First-principles data

H4CoO2BrCl (Cm) by DFT (PBE) → mean distance from the Co site to its 2 nearest neighbours 2.011 Å
H₄CoO₂Cl₂ (C2/m) by DFT (PBEsol) → mean distance from the Co site to its 2 nearest neighbours 1.968 Å